Compound & Space group & Method & Formation energy [eV/atom] \\
\hline
Ba3HfO5 & I-42m & r²SCAN & -3.18 \\